Crystal & Symmetry & Case & Method & Remark & Result \\
\hline
HF adsorbed on Ge(100)-(2×1), with one OH and one H on each dimer, and every OH on the same side of the row & - & coverage 0.78 per nm², intact & r2SCAN+rVV10 & - & net Bader charge on the adsorbate -0.06 e; vacuum level shift on adsorption 0.16 eV \\
amorphous InGaZnO4 & - & O atom (bonded to 3 In and 1 Zn; 2.80 Å from the defect) at an O vacancy holding two H (charge 0; as two H on metals; the missing O was bonded to 2 In, 1 Ga and 1 Zn; nearest metals Ga at 2.1 Å, In at 2.2 Å, Zn at 2.3 Å, In at 2.5 Å and Zn at 3.2 Å) & r²SCAN & not checked against measurements; a learned potential made the glass; with the core hole its sign may differ & initial-state O 1s binding-energy shift (relative to its element's mean in the defect-free film) -0.04 eV; initial-state O 1s binding-energy shift (relative to the same atom without the defect) -0.07 eV \\
oxidation of the Si-Si bond in the silicon cluster model SiH2(SiH3)-SiH3 by aqueous H2O2/NH3 & - & 3 further explicit waters, etchant at 1 mol/L, its parts already together, an alternative to the lowest path found, one-step oxidation & ωB97M-V/SMD//B3LYP-D4 & this method missed its lab check & Gibbs energy barrier at 25 °C (largest rise from the reactants or any minimum reached first) 87.5 kJ/mol \\
gaseous MoHCl & - & name: chlorohydridomolybdenum & ωB97M-V//ωB97X-D3(BJ) & - & change in the cation's energy on relaxing from the neutral's geometry (the cation is rearranged) -0.62 eV; change in the anion's energy on relaxing from the neutral's geometry -0.69 eV \\
clean (110) surface of molybdenum & - & etch step CH3F(g) → CH3 (on 3 Mo) + F (on 3 Mo) (CH3F breaking its C-F bond), 1.12 nm² surface cell & r2SCAN+rVV10 & its electronic state is in doubt & zero-point correction to the activation barrier (from the adsorbed state) -0.17 eV; zero-point correction to the adsorption energy before reaction 0.04 eV \\
reaction GeH2Cl2(g) + e⁻ → GeH2Cl⁺(g) + Cl(g) + 2e⁻ & - & - & ωB97M-V//ωB97X-D3(BJ) & not checked against measurements & thermochemical threshold energy at 0 K 12.01 eV \\
clean tungsten (110) surface & - & reaction [C2H3O2]* + Hf(NMe2)4 → NMe2* + [C2H3O2]Hf(NMe2)3* (Hf(NMe2)4 = tetrakis(dimethylamido)hafnium) at a full inhibitor layer of acetic acid (bound by AcOH → C2H3O2* + ½ H2; 7.4 per nm²), 1.48 nm² periodic slab, gas held at 10 Pa & transition-state theory on rev-vdW-DF2//r2SCAN+rVV10 & not checked against measurements; from a constrained structure, not a true saddle; with estimated vibrations & log10 of the rate constant of the reaction from the adsorbed state in s⁻¹ (250 °C) -66.1 \\
β-SiC & - & Na_Si, uncharged, 3 unpaired e⁻ & r2SCAN + T-matrix and Boltzmann transport & this method missed its lab check; leaves out scattering by the defect's spin or reorientation; may not be converged in the phonon mesh; the change in the bonds probably reaches beyond the atoms calculated & threshold defect concentration (lowering the lattice thermal conductivity at 300 K by 10%) 3.1e+18 cm⁻³; threshold defect concentration (lowering the lattice thermal conductivity at 300 K by 50%) 6.9e+19 cm⁻³ \\
fluorinated α-Al2O3 (0001) surface with an F coverage of 10.2 nm⁻² & - & reaction Al(NMe2)* + F* + Ga(NMe2)3(g) → Al(NMe2)2* + GaF(NMe2)2(g) at a top Al atom (originally bonded to 3 F and 3 O), restructured surface, 1.37 nm² supercell & rev-vdW-DF2//r2SCAN+rVV10 & not checked against measurements; the starting site has a lower form; the surface has many rebuilt forms, and lower ones may exist & reaction energy of the ligand's uptake -0.18 eV \\
Cu2O(100) with bridging OH at an areal density of 5.6/nm², standing in for copper's native oxide & - & HfCl4 adsorbed on a full inhibitor layer of butylphosphonic acid (bound by BuPO3H2 + OH* → PC4H10O3* + H2O; 5.6 per nm²), 1.43 nm² supercell & rev-vdW-DF2//r2SCAN+rVV10 & not checked against measurements & molecular adsorption energy (negative if bound) -0.27 eV \\
gas-phase dissociative ionization e⁻ + Mo(NtBu)F → Mo(NtBu) + F⁺ + 2 e⁻ & - & - & r2SCAN-D4//ωB97X-D3(BJ) & not checked against measurements; a ground state's spin is unsure & thermochemical threshold energy at 0 K 24.19 eV \\
gas-phase dissociative electron attachment e⁻ + SnH3Et → SnH3⁻ + C2H5 & - & - & PBE0-D3(BJ)//ωB97X-D3(BJ) & not checked against measurements & thermochemical threshold energy at 0 K 0.80 eV \\
Mo in place of one Ru atom 2.3 Å below the stepped Ru(10-15) surface & - & - & rev-vdW-DF2 & this method missed its lab check on pure metals & substitution energy (Mo taken from solid Mo, Ru returned to solid Ru) -0.59 eV; segregation energy (from the like site 3.9 Å deep, negative if this site is favored) -0.23 eV \\
amorphous Ga-Zn-O with Ga:Zn = 2:1 & - & Ga atom (bonded to 4 O and 1 H; to 4 O without the defect; 1.87 Å from the defect) at an O vacancy holding two H (charge 0; as two H on metals; the missing O was bonded to 3 Ga; nearest metals Ga at 1.6 Å, Ga at 2.2 Å, Ga at 3.1 Å, Zn at 3.2 Å and Ga at 3.3 Å) & HSE06 on r2SCAN geometries & such values missed their lab check; a learned potential made the glass; the sign means little, as η is near 1 & quadrupole coupling C_Q of ⁷¹Ga -27.6 MHz \\
α-cristobalite SiO2(101) slab bearing 4.9 single silanols (≡Si-OH) per square nanometer of surface & - & band of the O-H stretch of hydrogen-bonded OH bonded to Mo (one mode per cell) at the reacting site after the step O-MoCl4* + H2O → O-MoCl3(OH)* + HCl (earlier: MoCl5 binds at O-H and loses Cl as HCl), cell area 1.6 nm² & r2SCAN+rVV10 & such values missed their lab check in r2SCAN+rVV10; the product may have lower forms & harmonic wavenumber 3055 cm-1; harmonic wavenumber with D in place of H 2229 cm-1 \\
clean m-HfO2(-111) & - & surface Hf atom (bonded to 6 O, and to N of the adsorbate; 1.1 Å below the adsorbate-free surface's top heavy atom) beside intact adsorbed NH3, adsorption density 0.76 nm⁻² & HSE06 ΔSCF on r2SCAN+rVV10 geometries & its lab check passed, but had no case like this; less sure for a transition metal in a compound & core-level Hf 4f7/2 binding-energy shift (relative to the substrate's own line) 0.26 eV \\
otherwise clean (110)-oriented InP surface & - & reaction C2H5* → H* + C2H4(g) (β-hydride elimination; the group's β H atom goes to a surface P atom that is bonded to its site) at two bonded surface atoms (In-C2H5 and bare P), 1.47 nm² surface cell & r2SCAN+rVV10 & the reference surface relaxed to a lower form & zero-point correction to the activation barrier -0.18 eV; zero-point correction to the reaction energy (to the separated products) -0.15 eV \\
interstitial O in amorphous In-Ga oxide (In:Ga = 3:1) & - & at a site where it rests at charge 0 as a peroxide ion, with O bonded to In at 2.23 Å, In at 2.24 Å, and O bonded to In at 2.07 Å, In at 2.17 Å & r²SCAN & a learned potential made the glass; not checked against measurements, and a related check on crystals missed; a single hole may be bound too weakly; one site in one model & effective correlation energy U -0.74 eV \\
amorphous 3:1:2 indium-gallium-zinc oxide & - & O atom (bonded to 3 In and 1 Ga at 1.85 to 2.36 Å), pristine structure from quench run 3 & r2SCAN with semicore states & such values missed their lab check; a learned potential made the glass & quadrupole coupling C_Q of ¹⁷O -4.04 MHz \\
Cl_O defect in a-Ga-Zn-O (Ga/Zn = 1/1) & - & charge +1, as a chloride ion, with Cl bonded to Ga at 2.33 Å, Ga at 2.37 Å, Zn at 2.44 Å & r²SCAN & a learned potential made the glass & highest harmonic wavenumber of the defect's atoms, with the host held 288 cm-1; Bader charge of that Cl -0.62 e \\
gas-phase dissociative ionization e⁻ + Re(O)Me → ReO⁺ + CH3 + 2 e⁻ & - & - & r2SCAN-D4//ωB97X-D3(BJ) & not checked against measurements; a ground state's spin is unsure & thermochemical threshold energy at 0 K 11.68 eV \\
zircon-type HfSiO4 & - & La_Hf, most stable configuration of each charge state & HSE & not checked against measurements & transition level above valence band (0/-1) 0.51 eV; pressure coefficient of the transition level's height above the valence band (0/-1) -3 meV/GPa; pressure coefficient of the transition level's depth below the conduction band (0/-1) 28 meV/GPa \\
wurtzite GaN with Gd on 8.33% of the cation sites & - & (0001) film at -1% biaxial strain, one quasi-random Ga44Gd4N48 cell, single domain & r²SCAN & the same calculation in r2SCAN+rVV10 missed its lab check & piezoelectric constant d33,f of a clamped film (along its normal) 2.33 pm/V \\
amorphous 3:1:1 indium-gallium-zinc oxide & - & In atom (bonded to 6 O at 2.06 to 2.28 Å), pristine structure from quench run 4 & r²SCAN & such values missed their lab check, which had only other elements; a learned potential made the glass & quadrupole coupling C_Q of ¹¹⁵In 220 MHz; field-gradient asymmetry η 0.89 \\
gaseous ZrCp(NH2)⁻ & - & doublet, anion of: amido(cyclopentadienyl)zirconium & r2SCAN-D4//ωB97X-D3(BJ) & a ground state's spin is unsure & electronic energy of the quartet relative to the doublet -0.05 eV \\
monoclinic ZrO2 & P21/c & C on Zr's site, neutral, C relaxed off the site, like an interstitial beside a vacancy, 1e20 defects/cm³ & r2SCAN + T-matrix and Boltzmann transport & this method missed its lab check; the host's anharmonic force constants fit less well than usual & mean phonon-defect scattering rate from the mass change alone (1.5 THz) 0.34 ns⁻¹; mean phonon-defect scattering rate from the mass change alone (2 THz) 1.0 ns⁻¹; mean phonon-defect scattering rate from the mass change alone (3 THz) 5.3 ns⁻¹; mean phonon-defect scattering rate from the mass change alone (4 THz) 15 ns⁻¹; mean phonon-defect scattering rate from the mass change alone (6 THz) 65 ns⁻¹; mean phonon-defect scattering rate from the mass change alone (8 THz) 59 ns⁻¹ \\
amorphous 2:1:1 indium-gallium-zinc oxide & - & In atom (bonded to 6 O; 3.98 Å from the defect) at an O vacancy holding one H (charge +1; as H on metal; the missing O was bonded to 2 In and 2 Zn; nearest metals Zn at 2.0 Å, In at 2.2 Å, In at 2.2 Å, Zn at 2.5 Å and Zn at 3.5 Å) & LAK on r2SCAN geometries & such values missed their lab check, which had only other elements; a learned potential made the glass & quadrupole coupling C_Q of ¹¹⁵In 200 MHz \\
the gas-phase dissociative ionization e⁻ + Y(OH) → Y⁺ + OH + 2 e⁻ & - & - & CCSD(T)//ωB97X-D3(BJ) & not checked against measurements; a ground state's spin is unsure & thermochemical threshold energy at 0 K 11.86 eV \\
zinc-blende GaP & F-43m & interstitial Ga, charge +2, spin 1/2, about Td symmetry, nucleus: P with 4 Ga at 2.35 to 2.36 Å, 9.74 Å from the atom with the most spin, mean of 12 alike & DD-PBE0 on HSE06 geometries & the isotropic part lacks core polarization & isotropic ³¹P hyperfine coupling a 5.51 MHz; axial ³¹P hyperfine coupling b (A∥ = a + 2b) 0.90 MHz \\
(10-14) facet of NiCl2 & - & reaction Ni(CH3CN)* + CH3CN(g) → Ni(CH3CN)2* at a top Ni atom (originally bonded to 5 Cl), 1.44 nm² surface cell & RPBE//r2SCAN+rVV10 & not checked against measurements & reaction energy of the ligand's uptake 0.77 eV \\
β-Si3N4 & - & Fe_i, defect conc. 1E20/cm3, q = +1, 3 unpaired e⁻, directional avg., excl. free-carrier scattering & r2SCAN + T-matrix and Boltzmann transport & this method missed its lab check on dopants that give free carriers; the defect's scattering is probably a little low; leaves out scattering by the defect's spin or reorientation; this method makes the pure crystal's conductivity far too high; a defect's relative effect may be much too large & reduction of the lattice thermal conductivity at 300 K 29 % \\
a-Si:H with 10 at.% H (H12Si108 model) & - & one Ne atom & r2SCAN on r2SCAN+rVV10 geometries & not checked against measurements; a learned potential made the glass & solution energy at the lowest site (from the free gas, negative if bound, median over 5 cells) 0.04 eV \\